## Ga3YN4 in Cmc21
r2SCAN results
calculated Eg (direct): 1.04 eV

## InSc2Ba3LiAs2O5 in I-4m2
HSE06 results
calculated Eg (direct): 1.87 eV